DFT results

formula	space group	functional	remark	result	measured
AsK3Nb2Se11	Cc	AM05	-	lattice parameter a 14.970 Å; unit-cell parameter b 13.352 Å; c-axis lattice parameter 9.881 Å; β 98.20 °	-
BaEr2CuO5 (Er211)	Pnma	PBEsol	-	low-frequency dielectric constant 20	static permittivity 13.5 (ceramic, microwave frequency)
full-Heusler Ru2SnTi	-	RPBE	-	formation energy -0.5 eV atom⁻¹	-
spherocobaltite (cobalt carbonate)	-	r2SCAN+D3	D3 may have made this false	bulk modulus K 140 GPa	bulk modulus 125 GPa